Formula  Space group  System  Method  Remark  Result
Bi2 Cd1 Sn1(110)  I$\bar{4}$2d  9.5 Å film  DFT-PBEsol  doubtful: the gap is so narrow that the bands may be crossed or inverted  theoretical electronic band gap 0.02 eV
Cr2 Si2 Yb1  I4/mmm  Ca substituting for Yb (CaYb), 1 in 5  optB86b-vdW  4f moments left out  DOS within ~0.4 eV of E$_F$ 0.855 states/eV per atom; spin polarization around the Fermi energy 12.13 %; cell spin magnetic moment 1.701 μ_B; largest local magnetic moment (spin contribution) 0.184 μ_B
Al2 As5 B1 In2(11$\bar{2}$0)  R3m  4.0 Å film  HISS  -  theoretical lowest direct band-gap energy E$_{dir}$ 2.371 eV
C4 Ti3 W1(100)  I4/mmm  8.6 Å film  r2SCAN+SOC  -  theoretical electronic band gap 0.00 eV
FrK2H3  P-3m1  (11-20) surface, 8.3 Å film  PET-MAD-S 1.6 (machine-learned potential)  -  specific surface energy 0.23 J m⁻²
Y3Si2  P4/mbm  Al substituting for Si, 6.25% Al  hybrid DFT (HSE06)  -  DOS within ~0.4 eV of E$_F$ 0.614 states/eV per atom
ZrBi  P4/nmm  (101) surface, 13.4 Å film  LDA (VWN)  doubtful: it includes the strain energy of another functional's geometry  specific surface energy 1.20 J m⁻²
Cu1 Ga4 Rh3  C2/m  Mn substituting for Rh (MnRh) (12-fold site), 1 in 12  hybrid DFT (HSE06)  -  DOS within ~0.4 eV of E$_F$ 0.242 states/eV per atom; spin polarization around the Fermi energy -1.31 %; cell spin magnetic moment 3.81 μ_B; largest local magnetic moment (spin contribution) 4.111 μ_B
Ag1 H1 S1(110)  Ama2  4.3 Å film  DFT-PBEsol  -  specific surface energy 0.16 J m⁻²
Mo8 Pt3 W1  P2/m  neutral Pt-site vacancy (VPt) (next to 10 Mo and 2 W), 24-atom cell  SG4  -  DOS within ~0.4 eV of E$_F$ 0.918 states/eV per atom
Au4 Nb1 Ta7  I4mm  -  PET-MAD-S 1.6 (machine-learned potential)  -  polycrystalline shear modulus in the Voigt-Reuss-Hill approximation 53.80 GPa; Young's modulus (Voigt–Reuss–Hill average) 145.7 GPa; maximum zone-centre phonon frequency ω$_{max}$ of the modelled cell 188.5 cm^-1; mixing enthalpy with respect to P4/nmm Nb$_2$Au and P4/nmm Ta$_2$Au -1.448 meV atom⁻¹; VRH Poisson's ratio 0.354; polycrystalline longitudinal elastic wave velocity v$_l$ 3.768 km s⁻¹
C4 Hf1 Ta4 V1  P2/m  S substituting for C ($\mathrm{S_{C}}$) (next to 2 Hf, 3 Ta and 1 V), 1 in 16  DFT (r2SCAN)  -  unit-cell parameter a 5.436 Å; b-axis lattice constant 3.152 Å; lattice constant c 7.700 Å; ⟨d⟩ from the doped site to its 6 NNs 2.375 Å; per-atom volume change ΔV/V$_0$ 1.816 %